Computed values

(001)-oriented YNi₄Sn₆ surface (No. 121), 4.6 Å thin film; DFT-r2SCAN; E_surf 0.91 J/m²
(001)-oriented Cs₂MoO₂S₂ surface (No. 15), 8.7 Å thin film; DFT-r2SCAN; E_surf 0.14 J/m²
(100)-oriented Hg₂ZnS₃ surface (No. 36), 18.1 Å thin film; PBEsol+SOC (remark: doubtful: it includes the strain energy of another functional's geometry); E_surf 0.23 J/m²
(101̄0)-oriented YbZnSn surface (No. 186), 11.9 Å thin film; optPBE-vdW (remark: doubtful: it includes the strain energy of another functional's geometry); E_surf 1.22 J/m²
(110)-oriented Sn₂HgS₃ surface (No. 139), 11.5 Å thin film; DFT-PBEsol; E_surf 0.18 J/m²
(101̄0)-oriented BaY₃Ru surface (No. 194), 20.2 Å thin film; PET-OMAD-S (machine-learned potential); E_surf 0.36 J/m²
(100)-oriented Co₃Ni₈ surface (No. 12), 3.8 Å thin film; HSEsol (remark: doubtful: it includes the strain energy of another functional's geometry); E_surf 2.17 J/m²
(010)-oriented La₈Al₂Ge surface (No. 12), 7.8 Å thin film; DFT-r2SCAN; E_surf 0.84 J/m²
(101̄0)-oriented CaHgSn surface (No. 186), 12.5 Å thin film; DFT-PBEsol; E_surf 1.01 J/m²
(110)-oriented Ir₂Sn₃ surface (No. 15), 10.3 Å thin film; HSE12 (remark: doubtful: it includes the strain energy of another functional's geometry); E_surf 1.38 J/m²
(100)-oriented ZrTiPd surface (No. 107), 7.9 Å thin film; MACE-MPA-0 (machine-learned potential); E_surf 1.82 J/m²
Mg2Zn3Al2 (C2/m), (100) surface, 9.1 Å film; PBEsol+D3(BJ) (remark: doubtful: it includes the strain energy of another functional's geometry); E_surf 1.23 J/m²
(100)-oriented CaAu₂GaGe surface (No. 129), 6.4 Å thin film; PET-OMAD-S (machine-learned potential); E_surf 0.83 J/m²
Cu2InAlTe4 (I-4), (100) surface, 9.1 Å film; PET-OMat-S (machine-learned potential); E_surf 0.50 J/m²
Ag2GaAl6 (C2/m), (100) surface, 16.9 Å film; DFT-r2SCAN; E_surf 1.03 J/m²
(110)-oriented lead diselenide surface (No. 205), 7.6 Å thin film; DFT-r2SCAN; E_surf 0.33 J/m²
(110)-oriented zinc dibromide surface (No. 122), 8.2 Å thin film; DFT-r2SCAN; E_surf 0.24 J/m²
(100)-oriented CuAl₂AsSe₂ surface (No. 119), 3.9 Å thin film; DFT-PBEsol; E_surf 0.51 J/m²
(001)-oriented TiNb₂ surface (No. 139), 9.6 Å thin film; MACE-MPA-0 (machine-learned potential); E_surf 2.18 J/m²
(101̄0)-oriented PtNi₅ surface (No. 164), 4.4 Å thin film; PET-OMat-S (machine-learned potential); E_surf 2.08 J/m²
(100)-oriented Ba₂MgS₂I₂ surface (No. 139), 9.9 Å thin film; DFT-HSE06; E_surf 0.38 J/m²
(010)-oriented CuIn₂Se₃Cl surface (No. 8), 6.1 Å thin film; r2SCAN+D3(BJ)-ATM (remark: doubtful: it includes the strain energy of another functional's geometry); E_surf 0.57 J/m²
(101̄0)-oriented ZnRhF₆ surface (No. 148), 4.3 Å thin film; DFT-PBEsol; E_surf 0.48 J/m²
(100)-oriented Fe₂Pd₈Au surface (No. 12), 13.2 Å thin film; MACE-MPA-0 (machine-learned potential); E_surf 1.78 J/m²
(101̄1)-oriented Pd₄Cu₃Al₂ surface (No. 164), 9.9 Å thin film; DFT-HSE06 (remark: doubtful: it includes the strain energy of another functional's geometry); E_surf 1.84 J/m²
(112̄0)-oriented ordered Sr₀.₃₇₅Ca₀.₆₂₅ surface (No. 166), 10.0 Å thin film; DFT-PBEsol; E_surf 0.53 J/m²
(110)-oriented Ba₂Cd surface (No. 139), 8.9 Å thin film; PBEsol+SOC; E_surf 0.42 J/m²
(100)-oriented CaZn₂GaAl surface (No. 119), 10.1 Å thin film; PET-OMat-S (machine-learned potential); E_surf 0.81 J/m²
(110)-oriented Ag₃GeS₄ surface (No. 31), 10.2 Å thin film; vdW-DF-cx (remark: doubtful: it includes the strain energy of another functional's geometry); E_surf 0.33 J/m²
(101̄0)-oriented Hf₂Co₃Al surface (No. 194), 8.7 Å thin film; DFT-HSE06 (remark: doubtful: it includes the strain energy of another functional's geometry); E_surf 1.48 J/m²
LiAs (P21/c), (001) surface, 9.4 Å film; PET-MAD-S 1.6 (machine-learned potential); E_surf 0.28 J/m²
YHfSb (P4/nmm), (001) surface, 8.1 Å film; PET-OMat-S (machine-learned potential); E_surf 0.67 J/m²